NH4Fe(HPO3)2 (P6_3mc) by r2SCAN+U+rVV10 -> ΔE_hull 37 meV atom⁻¹, D_calc 2.49 g/cm3
Cs2RbCr2Cl7 (I4/mmm) by r2SCAN+U+rVV10 -> first-neighbor distance r(Cr–Cl) 2.46 Å, first-neighbor distance r(Cs–Cl) 3.47 Å, first-neighbor distance r(Rb–Cl) 3.47 Å